Q: What does r²SCAN+rVV10 give for a (001)-cut slab of alpha-PbO2-type SnO2 (Pbcn) with 6 cationic layers and vacuum on both sides (indices in the a, b, c = 4.7, 5.7, 5.2 Å setting, adsorbate-free) (remark: this method missed its lab check)?
A: The (d_1,2 − d_bulk)/d_bulk for cation planes numbered from the surface (mean over both sides of the slab) is -0.3 %, the (d_2,3 − d_bulk)/d_bulk for cation planes numbered from the surface (mean over both sides of the slab) is 0.6 % and the (d_3,4 − d_bulk)/d_bulk for cation planes numbered from the surface (mean over both sides of the slab) is -0.1 %.

Q: What does r²SCAN+rVV10 give for a surface Ta atom (bonded to 5 N, and to O of the adsorbate; 0.6 Å below the adsorbate-free surface's top heavy atom) beside intact adsorbed H2O2 on bare cubic TaN(100), distorted (coverage 0.65 per nm²) (remark: the thin slab distorts; the surface is metastable, as it has a lower form; at best metastable, as a reacted form is lower)?
A: The minimum Ta–N bond length is 2.20 Å, the largest bonded Ta–N distance is 2.31 Å and the Ta(surface)-O(adsorbate) bond distance is 2.26 Å.

Q: What does rev-vdW-DF2 give for *RhO(CH2CHCH2) → *Rh(CH2CHCH2) + *O over Rh(211)?
A: The TS Rh···O distance (bond cleavage) is 2.40 Å, the magnitude of the TS imaginary frequency with the slab atoms held fixed is 142 cm-1, the Q_ads^TS (Bader, net) is -0.67 e and the ZPE(TS) − ZPE(reactant state) is 0.00 eV.

Task: estimate the binary-encounter-Bethe (BEB) theory on Hartree-Fock orbitals with an ωB97M-V threshold result for gaseous GeOBr2 (name: dibromooxogermanium) (remark: not checked against measurements).
Answer: Maxwellian-averaged ionization rate coefficient at an electron temperature of 2 eV 2.5e-16 m³/s, Maxwellian-averaged ionization rate coefficient at an electron temperature of 3 eV 2.3e-15 m³/s, Maxwellian-averaged ionization rate coefficient at an electron temperature of 5 eV 1.6e-14 m³/s and Maxwellian-averaged ionization rate coefficient at an electron temperature of 10 eV 8.3e-14 m³/s